Simulation summary

Task: estimate the transition-state theory on r2SCAN+rVV10 (no better than guessing on published processes) result for the initial uptake of Mo(CO)6 after the inhibitor pivalic acid (100 Pa; a full layer wherever it stays) on clean Mo(110) compared with amorphous SiO2 with an OH density of 4.1 nm⁻² (precursor pressure of 10 Pa) (remark: this method missed its lab check on sticking probabilities; first steps on ideal surfaces, not a film's selectivity; one patch of a glass that a learned potential made; the slab has a lower form; this approach missed its lab check on selectivity; uptake on Mo(110) is rough).
Answer: log10 of the uptake rate on Mo(110) over that on SiO2 (250 °C) -7.5